formula, system, functional, remark, result
pristine GaN(101̄0), "C atom (bonded to H and 2 C; C-C 1.38 to 1.41 Å) of intact adsorbed Pt(MeCp)Me3, adsorption density 1.01 nm⁻²", r2SCAN ΔSCF on r2SCAN+rVV10 geometries, "its lab check passed, but had no case like this; partly dissociated, with a bond stretched by over 18%; at best metastable, as a reacted form is lower", "core-level C 1s binding energy (from the vacuum level of the adsorbate-free surface, calibrated to one measured line) 289.04 eV"
a-SiO₂ with OH coverage of 4.1 nm⁻², "C atom (in C6H16N2Zr; bonded to 3 H and C; one of 2 alike) of the adsorbed product of the step O-H* + O-Zr(NEtMe)3* → (O)2Zr(NEtMe)2* + HNEtMe (earlier: Zr(NEtMe)4 binds at O-H and loses NEtMe as HNEtMe), adsorption density 0.69 nm⁻²", HSE06 ΔSCF on r2SCAN+rVV10 geometries, "its lab check passed, but had no case like this; one small patch, and a learned potential made the glass; the surface is metastable, as it has a lower form; the product may have lower forms", "core-level C 1s binding energy (from the vacuum level of the adsorbate-free surface, calibrated to one measured line) 290.06 eV"
"bare (010) surface of NiSi (space group Pnma, b < a and b < c)", "C atom (bonded to 3 H and C; one of 4 alike) of intact adsorbed Zr(NEtMe)4, adsorption density 0.44 nm⁻²", PBEsol ΔSCF on r2SCAN+rVV10 geometries, "its lab check passed, but had no case like this; the thin slab distorts; the surface is metastable, as it has a lower form; partly dissociated, with a bond stretched by over 18%", "core-level C 1s binding energy (from the Fermi level, calibrated to one measured line) 284.59 eV"
Ru(0001) with one hcp-bound O atom per four top-layer Ru atoms (2×2 periodicity), "C atom (bonded to 3 H and C; C-C 1.52 Å) of intact adsorbed ZnEt2, adsorption density 0.57 nm⁻²", RPBE ΔSCF on r2SCAN+rVV10 geometries, "its lab check passed, but had no case like this; at best metastable, as a reacted form is lower", "core-level C 1s binding energy (from the Fermi level, calibrated to one measured line) 283.91 eV"
unpassivated silicon (100) in the p(2×2) tilted-dimer structure, "C atom (in C6H18N3Ti; bonded to 3 H and N; C-N 1.48 Å) of the adsorbed product of the step Ti(NMe2)4 → Ti(NMe2)3* + NMe2*, adsorption density 0.85 nm⁻²", PBEsol ΔSCF on r2SCAN+rVV10 geometries, "its lab check passed, but had no case like this; the product may have lower forms", "core-level C 1s binding energy (from the vacuum level of the adsorbate-free surface, calibrated to one measured line) 291.09 eV"
W(110) (clean surface), "C atom (in C2H5N; bonded to 3 H and N) of the adsorbed product of the step NMe2* → MeN=CH2* + H* (earlier: NMe2 is adsorbed alone), adsorption density 0.88 nm⁻²", PBEsol ΔSCF on r2SCAN+rVV10 geometries, "its lab check passed, but had no case like this; the product may have lower forms", "core-level C 1s binding energy (from the Fermi level, calibrated to one measured line) 285.39 eV"
hydroxylated (1̄11) facet of m-HfO₂ bearing 2.3 terminal and 2.3 bridging OH groups plus 2.3 adsorbed H₂O per nm², "C atom (bonded to 3 H and O) of intact adsorbed MeOH, adsorption density 0.76 nm⁻²", r2SCAN ΔSCF on r2SCAN+rVV10 geometries, "its lab check passed, but had no case like this", "core-level C 1s binding energy (from the vacuum level of the adsorbate-free surface, calibrated to one measured line) 292.02 eV"
Rh(111) (clean surface), "C atom (in CH2; bonded to 2 H, and to 3 Rh of the surface) of the adsorbed product of the step Me* → CH2* + H* (earlier: Me is adsorbed alone), adsorption density 1.01 nm⁻²", PBEsol ΔSCF on r2SCAN+rVV10 geometries, the product may have lower forms, "core-level C 1s binding energy (from the Fermi level, calibrated to one measured line) 283.84 eV"
hydroxylated anatase TiO₂(001) at a terminal OH coverage of 4.7 nm⁻², "C atom (in C7H18NSi, which has no bond to the surface; bonded to 2 H, N and C; one of 2 alike) of reacted trimethyl(pyrrolidino)silane (turned into C7H18NSi (with H from the slab, with no bond to the surface)), adsorption density 0.78 nm⁻²", PBEsol ΔSCF on r2SCAN+rVV10 geometries, "its lab check passed, but had no case like this; the real surface's full reconstruction is left out; other products may be lower", "core-level C 1s binding energy (from the vacuum level of the adsorbate-free surface, calibrated to one measured line) 291.93 eV"
β-Si₃N₄(0001) surface with 6.0 NH₂ and 6.0 NH groups per nm², "C atom (in a molecule with no bond to the surface; bonded to 3 H and N; one of 4 alike) of intact adsorbed Mo(NtBu)2(NMe2)2, adsorption density 0.67 nm⁻²", HSE06 ΔSCF on r2SCAN+rVV10 geometries, "its lab check passed, but had no case like this", "core-level C 1s binding energy (from the vacuum level of the adsorbate-free surface, calibrated to one measured line) 289.90 eV"
structurally distorted (100)-oriented cubic TaN with a bare surface, "C atom (bonded to 3 H and N; one of 3 alike) of intact adsorbed NMe3, adsorption density 0.65 nm⁻²", RPBE ΔSCF on r2SCAN+rVV10 geometries, "its lab check passed, but had no case like this; the thin slab distorts; the surface is metastable, as it has a lower form; the slab is probably too thin, so it may be 0.4 eV off; the hole is probably overscreened in this small cell", "core-level C 1s binding energy (from the Fermi level, calibrated to one measured line) 286.74 eV"
a-InGaZnO₄ with OH coverage of 6.9 nm⁻², "C atom (in C6H15O3Ti; bonded to 3 H and C; one of 4 alike) of the adsorbed product of the step O-Ti(OiPr)3* + H2O → O-Ti(OH)(OiPr)2* + iPrOH (earlier: Ti(OiPr)4 binds at O-H and loses OiPr as iPrOH), adsorption density 0.86 nm⁻²", PBEsol ΔSCF on r2SCAN+rVV10 geometries, "its lab check passed, but had no case like this; one small patch, and a learned potential made the glass; the surface is metastable, as it has a lower form; the product may have lower forms", "core-level C 1s binding energy (from the vacuum level of the adsorbate-free surface, calibrated to one measured line) 289.73 eV"
bare Cu(111), "C atom (in a molecule with no bond to the surface; bonded to H and 2 C; one of 6 alike) of intact adsorbed benzene, coverage 1.14 per nm²", r2SCAN ΔSCF on r2SCAN+rVV10 geometries, "its lab check passed, but had no case like this; a charge-transfer final state, so the main line may lie higher", "core-level C 1s binding energy (from the Fermi level, calibrated to one measured line) 284.46 eV"
Mo(110) (clean surface), "C atom (in C8H20N2Si; bonded to 2 H, N and C; C-N 1.46 Å, C-C 1.52 Å; one of 2 alike) of reacted SiH2(NEt2)2 (split into C8H21N2Si (on Mo) and H (on Mo)), adsorption density 0.65 nm⁻²", RPBE ΔSCF on r2SCAN+rVV10 geometries, "its lab check passed, but had no case like this; other products may be lower", "core-level C 1s binding energy (from the Fermi level, calibrated to one measured line) 285.64 eV"
a-Al₂O₃ with OH coverage of 7.2 nm⁻², "C atom (in C12H33N4Zr; bonded to 3 H and N; one of 4 alike) of reacted Zr(NEtMe)4 (turned into C12H33N4Zr (with H from the slab, on O)), adsorption density 0.45 nm⁻²", PBEsol ΔSCF on r2SCAN+rVV10 geometries, "its lab check passed, but had no case like this; one small patch, and a learned potential made the glass; the surface is metastable, as it has a lower form; other products may be lower", "core-level C 1s binding energy (from the vacuum level of the adsorbate-free surface, calibrated to one measured line) 290.78 eV"
hydroxylated m-ZrO₂(1̄11) slab with 4.5 bridge-bonded OH per nm² of surface, "C atom (bonded to O and 2 C, and to O of the surface) of intact adsorbed acetone, adsorption density 0.75 nm⁻²", r2SCAN ΔSCF on r2SCAN+rVV10 geometries, "its lab check passed, but had no case like this; a bond of the surface opens", "core-level C 1s binding energy (from the vacuum level of the adsorbate-free surface, calibrated to one measured line) 292.45 eV"
hydroxyl-covered wurtzite-type ZnO(0001) bearing 5.6 bridge-bonded OH groups per square nanometer, "C atom (in C9H21O3Ti; bonded to H, O and 2 C; C-O 1.43 Å, C-C 1.52 Å) of the adsorbed product of the step O-H* + Ti(OiPr)4 → O-Ti(OiPr)3* + iPrOH, adsorption density 0.92 nm⁻²", r2SCAN ΔSCF on r2SCAN+rVV10 geometries, "its lab check passed, but had no case like this; the slab has an unscreened polarization field; the slab's own field lowers the top's lines by roughly 0.2 eV against the substrate's; the product may have lower forms", "core-level C 1s binding energy (from the vacuum level of the adsorbate-free surface, calibrated to one measured line) 289.43 eV"
pristine bixbyite-type In₂O₃(111), "C atom (bonded to 3 H and C; 1.5 Å above the adsorbate-free surface's top heavy atom) of intact adsorbed Hf(NEtMe)4, adsorption density 0.56 nm⁻²", r2SCAN ΔSCF on r2SCAN+rVV10 geometries, "its lab check passed, but had no case like this", "core-level C 1s binding energy (from the vacuum level of the adsorbate-free surface, calibrated to one measured line) 290.46 eV"
"bare Si0.5Ge0.5(100), with buckled dimers (p(2×2))", "C atom (bonded to H and 2 C; one of 5 alike) of intact adsorbed aniline, coverage 0.82 per nm²", r2SCAN ΔSCF on r2SCAN+rVV10 geometries, "one random arrangement of the alloy; less sure, as electrons probably drifted into a level that the hole pulls down", "core-level C 1s binding energy (from the vacuum level of the adsorbate-free surface, calibrated to one measured line) 290.07 eV"
clean (010) surface of β-Ga₂O₃, "C atom (in C3H9Si; bonded to 3 H and Si; one of 3 alike) of reacted SiMe3Cl (split into C3H9Si (on O) and Cl (on Ga)), adsorption density 0.73 nm⁻²", r2SCAN ΔSCF on r2SCAN+rVV10 geometries, "its lab check passed, but had no case like this; the surface is metastable, as it has a lower form; other products may be lower", "core-level C 1s binding energy (from the vacuum level of the adsorbate-free surface, calibrated to one measured line) 289.81 eV"
pristine GaAs(110), "C atom (bonded to 3 H and C; 2.7 Å above the adsorbate-free surface's top heavy atom) of intact adsorbed AlEt3, adsorption density 0.74 nm⁻²", PBEsol ΔSCF on r2SCAN+rVV10 geometries, "its lab check passed, but had no case like this; partly dissociated, with a bond stretched by over 18%", "core-level C 1s binding energy (from the vacuum level of the adsorbate-free surface, calibrated to one measured line) 289.91 eV"
Ag(111) (clean surface), "C atom (in C2H6Al; bonded to 3 H and Al; one of 2 alike) of the adsorbed product of the step AlMe3 → AlMe2* + Me*, adsorption density 0.87 nm⁻²", RPBE ΔSCF on r2SCAN+rVV10 geometries, "its lab check passed, but had no case like this; the product may have lower forms", "core-level C 1s binding energy (from the Fermi level, calibrated to one measured line) 283.31 eV"
pristine TiN(100), "C atom (bonded to 2 H, C and Ru) of intact adsorbed RuCpEt(CO)2, adsorption density 0.86 nm⁻²", r2SCAN ΔSCF on r2SCAN+rVV10 geometries, "its lab check passed, but had no case like this", "core-level C 1s binding energy (from the Fermi level, calibrated to one measured line) 284.57 eV"